sinoite (Si₂N₂O), Al_Si-Va_N pair, C1-symmetric defect with net charge 0 / RPBE at r²SCAN's lattice / Al-O bond distance at the defect site 1.692 Å
reaction Ir(MeCp)(chd)(g) + 41/3 O2(g) → Ir(s) + 12 CO2(g) + 25/6 H2(g) + 10/3 H2O(g), chd: 1,3-cyclohexadiene / optB88-vdW//rev-vdW-DF2 (remark: this method missed its lab check, putting depositions too far uphill) / E_elec(products) − E_elec(reactants) -56.31 eV / reaction free energy ΔG(T = 200 °C, pi = 1 bar for each gas) -59.36 eV / reaction free energy ΔG(T = 300 °C, pi = 1 bar for each gas) -59.91 eV / reaction free energy ΔG(T = 400 °C, pi = 1 bar for each gas) -60.49 eV
the aqueous cleavage of the Si-O bond of Si(OH)3-OPO(OH)2 (a cluster model of phosphosilicate glass) by water (helped by NH3), 3 further explicit waters, etchant at 1 mol/L, an alternative to the lowest path found, associative path / ωB97M-V/C-PCM//B3LYP-D4 (remark: this method missed its lab check) / maximum Gibbs energy rise from the reactants or any minimum to a later transition state at 25 °C 51.0 kJ mol⁻¹
hydroxylated wurtzite ZnO(0001), with 5.6 bridging OH per nm², surface Zn atom (bonded to 4 O, and to F of the adsorbate; 1.1 Å below the adsorbate-free surface's top heavy atom) beside intact adsorbed ClF3, coverage 0.92 per nm² / r²SCAN on r²SCAN+rVV10 geometries (remark: the slab has an unscreened polarization field; partly dissociated, with a bond stretched by over 18%; at best metastable, as a reacted form is lower; a bond of the surface opens) / Bader charge on Zn in the ground state 1.35 e / Bader atomic charge q(Zn) in the core-hole final state, hole charge counted 1.94 e
otherwise uncovered (101̄0) surface of GaN, reaction NH3(g) + C2H5* → NH2* + C2H6(g) (exchange with a surface group; the molecule's H atom bonds to the surface group's C atom, and the rest of the molecule stays on the surface) at a surface Ga atom, neighbouring N site occupied by H, cell area 1.32 nm² / ωB97M-V//r²SCAN+rVV10 (remark: not checked against measurements) / adsorption energy prior to reaction, negative for binding -1.66 eV / energy of the separated products relative to the separated reactants -0.35 eV / energy of the adsorbed products relative to the separated reactants, before desorption -0.23 eV
single Sn atom adsorbed on Re(0001) / transition-state theory on RPBE with r²SCAN+rVV10's prefactor (remark: the same calculation in r2SCAN+rVV10 missed its lab check on barriers) / k_hop per path along the easiest direction (T = 25 °C) 1.9e+10 s⁻¹ / k_hop per path along the easiest direction (T = 100 °C) 4.6e+10 s⁻¹
amorphous indium-gallium oxide (1:2 In:Ga), O atom (bonded to 2 In and 1 Ga; 4.00 Å from the defect) at an O vacancy (charge +2; the missing O was bonded to 2 In and 1 Ga; nearest metals In at 1.6 Å, Ga at 2.6 Å, In at 2.6 Å, Ga at 3.1 Å and Ga at 3.6 Å) / LAK on r²SCAN geometries (remark: such values missed their lab check; a learned potential made the glass; includes a lasting rearrangement of the glass) / ¹⁷O quadrupolar coupling constant C_Q 3.86 MHz
BN (F4̄3m), Va_N defect, μ_tot(q = 0) = 1 μB, μ_tot(q = -1) = 0 μB / HISS (remark: this method missed its lab check) / transition level ε(−1/0) measured from the VBM 5.22 eV / transition level ε(−1/0) measured down from the CBM 1.43 eV
amorphous gallium-zinc oxide (2:1 Ga:Zn), Zn atom (bonded to 4 O at 1.93 to 2.31 Å), no defects, quench #3 / HSE06 on r²SCAN geometries (remark: such values missed their lab check; a learned potential made the glass) / nuclear quadrupole coupling constant C_Q of ⁶⁷Zn 34.4 MHz
baddeleyite-type HfO₂, N_O-Sc_Hf pair, charge +1, spin 1/2, on the O site with 3 Hf at a mean 2.08 Å, about C1 symmetry, nucleus: O with 1 N at 1.39 Å, 2 Hf at 2.25 to 2.26 Å and 1 Sc at 2.26 Å, 1.39 Å from the atom with the most spin / PBEsol on HSE06 geometries / ¹⁷O hyperfine coupling (Axx + Ayy + Azz)/3 -5.88 MHz / ¹⁷O anisotropic hfi parameter (A∥ − a)/2 -22.1 MHz / quadrupolar coupling constant χ of oxygen-17 -10.8 MHz / integrated spin magnetization in the atom's Voronoi volume 0.128 electrons
amorphous indium-gallium oxide (1:5 In:Ga), Ga atom (neighbours O at 1.84, 1.85 and 1.87 Å; H at 1.58 Å; nearest metal Ga at 2.90 Å; 1.58 Å from the defect) at an O vacancy with one H 3.0 Å away (charge -1; as H on metal; the missing O was bonded to 3 Ga; the metals nearest to the vacant site are Ga at 1.4 Å, Ga at 1.7 Å, Ga at 2.2 Å, Ga at 3.5 Å and Ga at 3.5 Å) / LAK ΔSCF on r²SCAN geometries (remark: not checked against measurements; a learned potential made the glass; metals trap two of the electrons, and in HSE06 such forms are almost never as stable as charge +1; includes a lasting rearrangement of the glass; without the cell's charged background, about 0.2 eV higher per unit of positive charge) / Ga 2p binding energy relative to the average for gallium in the defect-free film -0.11 eV
NbSi₂ (P6₂22), Al impurity, element-rich limits at μi = μi(pure element) or where a vacancy formation energy reaches zero, other compounds neglected / RPBE on r²SCAN geometries (remark: not checked against measurements) / activation energy for interstitial diffusion at equilibrium under Nb-rich conditions, referenced to the most stable site 4.60 eV / activation energy for interstitial diffusion at equilibrium under Si-rich conditions, referenced to the most stable site 3.81 eV
B-Nb₂O₅, Kᵢ defect / HSE06 hybrid DFT / nearest-neighbor K-O distance (charge state +1) 2.25 Å / nearest-neighbor K-O distance (charge state 0) 2.25 Å
the reactant complex of the gas-phase protolysis Co(acac)2 + (CH3)3CNH2 → Co((CH3)3CNH)(acac) + Hacac, quartet; Hacac: acetylacetone (enol), acac: acetylacetonate / ωB97X-D3(BJ) / r(Co–O) of the scissile bond 1.98 Å / Mayer bond order of the reaction's scissile Co–O bond 0.78 / r(H–N) of the scissile bond 1.02 Å / Mayer bond order of the reaction's scissile H–N bond 0.96 / Co-N bond distance (bond that forms during the reaction) 2.12 Å / Co-N MBO (bond formed on reaction) 0.39
reaction SiIN(C(CH3)(NCH3))(CH3)* → Me-amd* + SiI* on Sc/Si-terminated ScSi(010) (axes c < a < b), Me-amd: N,N'-dimethylacetamidinate / r²SCAN+rVV10//rev-vdW-DF2 (remark: not checked against measurements) / ΔE of reaction with adsorbates at infinite separation -1.47 eV
RhCl(CO)2 adsorbed on Rh(211) precovered with 5.6 Cl per nm², 1.07 nm² cell / RPBE//rev-vdW-DF2 (remark: the same calculation in rev-vdW-DF2 missed its lab check on clean surfaces; the layer rearranges into a higher form than its reference, and a lower one may exist; an adsorbed state may be short-lived; it may split as it lands) / weakening of adsorption relative to the clean surface (positive if weaker) 1.68 eV